With RPBE//r2SCAN+rVV10, we obtain for the etch step (*O)3Si(OH) + HF(g) + HF(g) → (*O)2SiF(OH) + *OH + HF(g) (HF breaking the Si-O back bond, with a second HF as the proton's relay) on amorphous SiO2 surface with 1.4 free OH/nm² (surface Si with pre-reaction bonds to O of 1.62, 1.64, 1.64 and 1.66 Å, of which the 1.66 Å one breaks, lateral cell area 1.45 nm²) (remark: not checked against measurements; one patch of a glass that a learned potential made; one site of one small amorphous model; other bonds change too; the surface is metastable, as it has a lower form) a ΔE_rxn with reactants and products at infinite separation of -1.62 eV, an energy of the adsorbed products relative to the separated reactants of -1.92 eV and a desorption energy of the gas-phase product of 0.30 eV.

With HSE06-D3(BJ)//r2SCAN+rVV10, we obtain for the reaction SiH4(g) → SiH3* + H* (dissociative adsorption) at two neighbouring rebonded atoms at a step's foot (bare Si and bare Si) on rebonded SB steps on clean Si(001)-(2×1) (periodic surface cell, 4.73 nm²) (remark: not checked against measurements; a structure isn't fully relaxed; the steps were kept buckled, though a level form with spins is lower in some methods) an energy of the product relative to the separated reactants of -2.49 eV.

Calculations on SiH3OCH3* → SiH2OCH3* + H* on the Si-terminated TaSi2(10-12) surface with r2SCAN+rVV10//rev-vdW-DF2 (remark: not checked against measurements; the surface itself rearranges) yield a ΔE_rxn (species adsorbed separately) of -0.60 eV.

With r2SCAN+rVV10//rev-vdW-DF2, we obtain for the loss of one H atom from adsorbed CH3N to the Ir(111) surface, leaving CH2N* and H* (remark: not checked against measurements) a ΔE_rxn (species adsorbed separately) of 0.03 eV.

Calculations on CH3NH2* dissociation to CH2NH2* + H* over Si-terminated TiSi(210) (lattice constants b < c < a) with RPBE//rev-vdW-DF2 (remark: not checked against measurements) yield a ΔE_rxn (species adsorbed separately) of 0.95 eV.

With optB88-vdW//rev-vdW-DF2, we obtain for the elementary step CH3N(CH)CH2CN(CH3)CH3* + O* → CH3N(C)CH2CN(CH3)CH3* + OH* on Ni(111) (remark: not checked against measurements) a ΔE_rxn (species adsorbed separately) of -0.27 eV.

With rev-vdW-DF2//r2SCAN+rVV10, we obtain for the reaction HfCp(NMe2)3 → Hf(C5H5)(NMe2)2* + NMe2* (HfCp(NMe2)3 = (cyclopentadienyl)tris(dimethylamido)hafnium) at a full inhibitor layer of thiophene (bound by thiophene → C4H4S*; 2.5 per nm²), less one molecule per cell, on clean Ru(0001) (simulation cell cross-section 1.57 nm²) (remark: not checked against measurements) a reaction energy from the separated reactants to the adsorbed products of 0.01 eV.

Calculations on the etch step *Ti + *OH + HCl(g) → *Ti-Cl + H2O(g) (HCl turning OH into H2O) on TiN(111), with a full layer of O in the places of the next N, and H on one O in three (0.93 nm^2 surface supercell) with rev-vdW-DF2//r2SCAN+rVV10 (remark: not checked against measurements; a surface atom is also pulled from its site) yield a ΔE (separated reactants → separated products) of 2.08 eV and a reaction energy before product desorption, relative to the separated reactants of 1.25 eV.

With optB88-vdW//rev-vdW-DF2, we obtain for the dissociation of adsorbed SiH4 into adsorbed SiH3 and H on (CH3)3CN-precovered Mo(110) (2.9 (CH3)3CN per nm²) (cell cross-section 1.75 nm^2) (remark: not checked against measurements; it may split as it lands; an adsorbed state may be short-lived) a ΔE_rxn (species adsorbed separately) of -0.40 eV.

With RPBE//r2SCAN+rVV10, we obtain for the reaction HfCp(OMe)3 → HfC8H12O3* + H* + H* (in which further bonds part too; HfCp(OMe)3 = (cyclopentadienyl)trimethoxohafnium) on bare W(110) (1.13 nm² cell) (remark: not checked against measurements; other bonds change too) a reaction energy from the separated reactants to the adsorbed products of -2.26 eV.

With rev-vdW-DF2//r2SCAN+rVV10, we obtain for the reaction C(CH3)3* → H* + CH2C(CH3)2(g) (β-hydride elimination; the group's β H atom goes to a surface Ge atom that is two bonds from its site) at the two atoms of one dimer (Ge-C(CH3)3 and Ge-H) on otherwise adsorbate-free Si(001)-(2×1) capped by one monolayer of Ge (periodic surface cell, 2.36 nm²) (remark: not checked against measurements; a state with two lone dangling bonds may have a lower, spin-polarized form) a ΔE(ads. products), pre-desorption reaction energy of 0.85 eV.

With optB88-vdW//rev-vdW-DF2, we obtain for the reaction N2* → 2 N* on Ni-terminated δ-Ni2Si(100) (axes b < a < c) (remark: not checked against measurements) a ΔE_rxn (species adsorbed separately) of 1.13 eV.